Calculated properties

- Hg3PbF8 (Pm-3m): PBEsol (remark: doubtful: the cell and its end members may not have kept one structure) energy of mixing from PbF2 and HgF2 in the Fm-3m structure -10.17 meV/atom